First-principles data

Crystal	Symmetry	System	Functional	Result
MgCd4S5	R3m	(11-20) surface, 8.2 Å film	HSE12s	calculated lowest direct bandgap 2.967 eV
ordered Ta0.5Nb0.5VO3	R3	Ti on the vanadium site (site 1 of 2), sublattice concentration 1/8	optPBE-vdW	DOS near E_F (about ±0.4 eV) 0.434 states/eV per atom; spin polarization near the Fermi level -8.58 %; total magnetization of the cell 10.97 μ_B; maximum local spin moment 1.938 μ_B
HfMoO4	I4_1/amd	-	PBEsol	calculated energy gap 0.69 eV
Mg2Rh9Zn	P4/mmm	Cu on the Rh site (site 1 of 4), sublattice concentration 1/36	PET-MAD-S 1.6 (machine-learned potential)	substitution energy E_sub -0.16 eV
Ca2Cu3	P-3m1	-	r2SCAN	unit cell dimension a 4.112 Å; length of lattice vector c 8.086 Å; ρ 3.797 g/cm^3; mean NN distance 2.578 Å; shortest interatomic distance 2.419 Å
ordered Sn0.125Ge0.125Si0.75	P3m1	neutral Ge antisite on the Sn site, vs. pure elements, 32 atoms/cell	SevenNet-0 (machine-learned potential)	formation energy E_f -0.59 eV
Fe5Si3	P63/mcm	Nb substituting for Si, 1 in 12	PBEsol	DOS near E_F (about ±0.4 eV) 0.864 states/eV per atom; spin polarization near the Fermi level -32.85 %; total magnetization of the cell 27.55 μ_B; maximum local spin moment 1.802 μ_B
CaZnGe2N4	I-4	-	MACE-MPA-0 (machine-learned potential)	Hill-averaged shear modulus G_H 58.25 GPa; modulus of elasticity (Hill average) 152.6 GPa; single-crystal elastic constant C11 247.4 GPa; single-crystal elastic constant C12 88.00 GPa; single-crystal elastic constant C13 120.5 GPa; single-crystal elastic constant C33 126.5 GPa